Simulation summary

We ran r²SCAN on the (100) surface of LiPd3Si2 [P21/m] and found that its surface energy per unit area is 0.94 J m-2.
When a (11-4)-oriented surface of monoclinic Cu10Cd3Zn2Sn5S20 [C2, monoclinic] is calculated with r²SCAN (remark: may be polar), the surface energy per unit area is 0.54 J m-2.
We ran r²SCAN on a (101)-oriented surface of triclinic Pb2B2O5 [P1, triclinic] and found that its surface energy per unit area is 0.60 J m-2.
We ran r²SCAN on a (010)-oriented surface of orthorhombic La3SiN [Pnma, orthorhombic] and found that its surface energy per unit area is 0.79 J m-2.
We ran r2SCAN+rVV10 on the (10-1) surface of Sc3CuGe3 [C2/m] and found that its surface energy per unit area is 1.59 J m-2.
When a (110)-oriented surface of tetragonal Sc2Co5GaB2 [P4/mbm, tetragonal] (nonmagnetic calculation) is calculated with GGA-PBEsol, the surface energy per unit area is 2.49 J m-2.
When a (20-1)-oriented surface of monoclinic MoGeAs [C2/m, monoclinic] is calculated with r²SCAN, the surface energy per unit area is 1.01 J m-2.
We ran r²SCAN on a (0001)-oriented surface of hexagonal Na2ReO3 [P63/mcm, hexagonal] (remark: may be polar) and found that its surface energy per unit area is 1.30 J m-2.